DFT results

| compound | space group | system | theory | remark | result |
|---|---|---|---|---|---|
| triclinic Cl2F6I3Sb | P-1 | - | PBE+D3(BJ) | doubtful | m_h* (harmonic average over directions) 4.366 m₀ |
| tetragonal AlCdGaTe4 | I-4 | - | DFT (LDA) | - | m_h* (harmonic average over directions) 0.244 m₀; shear modulus (VRH average) 19.32 GPa; Young's modulus E in the Hill approximation 48.92 GPa; single-crystal elastic constant C11 49.97 GPa; single-crystal elastic constant C12 22.19 GPa; single-crystal elastic constant C13 29.23 GPa |
| monoclinic Al2NbO8Ta | Cm | - | DFT (LDA) | doubtful | m_h* (harmonic average over directions) 1.308 m₀ |
| Sn2SSe3 | Pc | sheet, 1 layer | r²SCAN+D3(BJ) | - | m_h* (harmonic average over directions) 0.435 m₀ |
| monoclinic MoS2Se2W | Cm | - | DFT (LDA) | - | m_h* (harmonic average over directions) 0.834 m₀ |
| tetragonal AsLu2S8V | I-4m2 | - | DFT-PBE | - | m_h* (harmonic average over directions) 1.224 m₀ |
| orthorhombic GeLi4S4 | Cmcm | - | vdW-DF | doubtful | m_h* (harmonic average over directions) 1.212 m₀ |
| monoclinic O5S3W4 | Cm | - | r²SCAN+rVV10 | - | m_h* (harmonic average over directions) 0.621 m₀ |
| cubic Cd8SSeTe6 | F-43m | - | DFT-PBE | - | m_h* (harmonic average over directions) 0.128 m₀; ΔE_mix vs. P-43m Cd4Te3Se and P-43m Cd4Te3S 0.669 meV per atom |
| Sn3SiGe2N8 | Pm | - | DFT-PBEsol | doubtful | m_h* (harmonic average over directions) 1.851 m₀ |
| orthorhombic SSeTl2 | Ima2 | - | optB86b-vdW | - | m_h* (harmonic average over directions) 0.514 m₀ |
| triclinic AlInO2S | P1 | - | DFT-PBEsol | - | m_h* (harmonic average over directions) 1.422 m₀ |